First-principles data

r2SCAN run on CuPAs2 in I-42d finished: calculated band gap = 0.15 eV
LDA run on CsCl-type RuSi in Pm-3m, Sb substituting for Si, 1 in 16 (remark: doubtful: the average over energy may be far from the value at the Fermi level itself, and can even change the other way) finished: density of states within about 0.4 eV of the Fermi level = 0.242 states/eV per atom
SevenNet-l3i5+D3(BJ) (machine-learned potential) run on ordered InSe0.75S0.25 in P3m1 finished: formation energy = -0.51 eV per atom
MACE-MPA-0 (machine-learned potential) run on NiRh4La2As3 in C222, substitutional Pb on the As site (Pb_As) (4-fold site), 1-in-9 replacement finished: substitution energy = 1.59 eV
TM run on PdBaP in I41md, (100) facet, 10.9 Å thin film finished: work function = 2.97 eV
EAM (force field) run on CoPdNi4 in P3m1 finished: bulk modulus = 166 GPa
SevenNet-0 (machine-learned potential) run on NbLaSr2N4 in Pmn21, neutral native La interstitial (La_i), supercell size: 32 atoms, reference: pure elements finished: formation energy = 1.01 eV
r2SCAN run on MAX-phase GaTi2N, substitutional Fe on the Ga site (Fe_Ga), 1-in-8 replacement finished: density of states within about 0.4 eV of the Fermi level = 0.422 states/eV per atom, spin polarisation near the Fermi level = -0.09 %, largest spin moment on one atom = 2.909 μB